Simulation summary

formula & space group & functional & cell volume per atom [Å³/atom] \\
\hline
ordered Cd0.75Hg0.25Se & Pm & Stillinger-Weber (force field) & 28 \\
Li2BaTa2O7 & I4/mmm & r2SCAN+rVV10 & 12 \\